Within BEEF-vdW, Ca2ZnNAs [P4/mmm] is found to have a DOS within ~0.4 eV of E_F of 0.112 states/eV per atom.
Pd3Te2Se2 [Cm] was studied in r²SCAN, where its DOS within ~0.4 eV of E_F equals 0.484 states/eV per atom, its shear modulus (VRH average) equals 23.10 GPa, its Young's modulus E in the Hill approximation equals 63.18 GPa, its formation energy referenced to the C2/m phases of Pd3Te4 and Pd3Se4 equals 7.507 meV/atom, its Poisson's ratio ν_H in the Hill approximation equals 0.368 and its aggregate compressional wave velocity V_P equals 3.706 km s⁻¹.
Neutral V_Ta (11-fold site) in TaRuB [Pmma] (36-atom host supercell) was studied in r2SCAN+SOC, where its DOS within ~0.4 eV of E_F equals 0.327 states/eV per atom.
In2Ga2SeTe3 [Cm] was studied in GGA-PBEsol, where its DOS within ~0.4 eV of E_F equals 0.400 states/eV per atom.
Within GGA-PBEsol, neutral Ir_Rh in FeIrRhPd [P4mm] (32-atom host supercell) is found to have a DOS within ~0.4 eV of E_F of 1.156 states/eV per atom, a spin polarization near the Fermi level of -0.99 %, a M_tot per cell of 0.107 μ_B and a largest local magnetic moment (spin contribution) of 2.589 μ_B.
Within vdW-DF2, C15 ScNi2 (remark: doubtful: the average over energy may be far from the value at the Fermi level itself, and can even change the other way) is found to have a DOS within ~0.4 eV of E_F of 0.802 states/eV per atom.
P_N (next to 6 Ti) in Ti4NbCN4 [R-3m] (dopant: P, 25%) was studied in rev-vdW-DF2, where its DOS within ~0.4 eV of E_F equals 0.449 states/eV per atom.
Within r2SCAN+SOC, Ga_Si (site 2 of 3) in BaSi6 [Cmcm] (site fraction 1/36) is found to have a DOS within ~0.4 eV of E_F of 0.300 states/eV per atom.
Neutral Fe_Co (next to 6 Co, 7 Fe and 1 Pt) in Fe5Co7Pt2 [C2/m] (28-atom host supercell) was studied in GGA-PBEsol (remark: doubtful: it relaxed to a cell whose proportions differ from the given one's by over 8%), where its DOS within ~0.4 eV of E_F equals 0.892 states/eV per atom, its spin polarization near the Fermi level equals -44.85 %, its M_tot per cell equals 52.38 μ_B and its largest local magnetic moment (spin contribution) equals 2.753 μ_B.
Neutral V_Au (9-fold site) in SrMg6Au4 [P-6m2] (33-atom host supercell) was studied in HISS, where its DOS within ~0.4 eV of E_F equals 0.361 states/eV per atom.
La6IrNi [P-1] was studied in r²SCAN, where its DOS within ~0.4 eV of E_F equals 1.231 states/eV per atom.
Within GGA-PBEsol, a neutral Ga vacancy in Co2GaGe [Fm-3m] (32-atom cell) is found to have a DOS within ~0.4 eV of E_F of 0.612 states/eV per atom, a spin polarization near the Fermi level of 19.21 %, a M_tot per cell of 7.502 μ_B and a largest local magnetic moment (spin contribution) of 0.519 μ_B.
Within r2SCAN+SOC, neutral V_Bi in Pd6ZnBi [P4/mmm] (32-atom host supercell) is found to have a DOS within ~0.4 eV of E_F of 0.794 states/eV per atom.
Within TM, neutral Rh_Zr in Zr4RhGa [I422] (24-atom host supercell) is found to have a DOS within ~0.4 eV of E_F of 1.061 states/eV per atom.
A neutral Li vacancy (12-fold site) in Li3PrSb2 [P-3m1] (36-atom cell) was studied in HISS (remark: doubtful: the cells may be in different spin or electronic states, so their differences needn't come from the stated change), where its DOS within ~0.4 eV of E_F equals 0.493 states/eV per atom, its spin polarization near the Fermi level equals 69.33 %, its M_tot per cell equals 11.97 μ_B and its largest local magnetic moment (spin contribution) equals 2.257 μ_B.
O_N in V3AsN [Cmcm] (site fraction 1/6) was studied in mBEEF, where its DOS within ~0.4 eV of E_F equals 0.807 states/eV per atom.